Computed values

MACE-MPA-0 (machine-learned potential) run on AlGaNP (Pmm2) finished: compression modulus = 101 GPa
LDA run on InGaNAs (P3m1), neutral N vacancy, 36-atom cell, from the pure elements (remark: doubtful: it includes the strain energy of another functional's geometry) finished: E_f = 1.58 eV
Stillinger-Weber (force field) run on CdHgS₂ (P6₃mc) finished: mean atomic volume = 25.0 Å^3/atom
PBE run on MoHfCN (P3m1), (112̄0) surface, 9.0 Å slab finished: E_surf = 2.54 J m-2